Simulation summary

Task: estimate the PBE0 result for CdZn$_{3}$Si$_{4}$As$_{8}$ (C2, #5) (remark: doubtful: it includes the strain energy of another functional's geometry).
Answer: ΔH$_{mix}$ relative to ZnSiAs$_{2}$ (I$\bar{4}$2d) and CdSiAs$_{2}$ (I$\bar{4}$2d) 8.486 meV/atom

Task: estimate the HSE12 result for the InAgSTe (010) surface (Cc, #9) (13.0 Å thick).
Answer: IP 6.22 eV

Task: estimate the EAM (force field) result for the PdTi (010) surface (P2$_{1}$/m, #11) (6.8 Å thick) (remark: doubtful).
Answer: surface energy σ 1.39 J/m^2

Task: estimate the DFT (r2SCAN) result for an As atom occupying a Se lattice site (site 1 of 4) in Zn$_{3}$Se$_{2}$Te (P3m1, #156) (1/16 substitution).
Answer: computed widest DOS gap near the Fermi level E$_{F}$ 1.268 eV and computed HOMO-LUMO gap 0.000 eV